We ran PBE on thortveitite (Sc₂Si₂O₇) and found that its calculated band gap is 4.47 eV. We ran PBE on tetragonal Au₂RbCs (space group P4/mmm) and found that its calculated band gap is 0.37 eV. When the (0001) surface of InGaO3 (space group R-3) (9.4 Å film) is calculated with PBEsol, the calculated band gap is 1.91 eV. Experiment gives bulk InGaO3 (β-Ga2O3 type, C2/m) a band gap of 3.3 eV (approximate). When the (101̄0) face of trigonal ZrCe₂O₆ (space group P3̄m1) (6.5 Å film) is calculated with PBEsol, the calculated band gap is 1.98 eV.